PBE0-D3(BJ)//ωB97X-D3(BJ) predicts that the gas-phase dissociative electron attachment e⁻ + MoCp2F → MoCpF + Cp⁻ (remark: not checked against measurements) has a thermochemical threshold energy at 0 K of 1.55 eV.
B2GP-PLYP-D3(BJ)//ωB97X-D3(BJ) predicts that the gas-phase dissociative electron attachment e⁻ + PhNMe2 → C8H10N (SMILES [CH2]N(C)c1ccccc1) + H⁻ (parent molecule: N,N-dimethylaniline) (remark: not checked against measurements) has a thermochemical threshold energy at 0 K of 3.25 eV.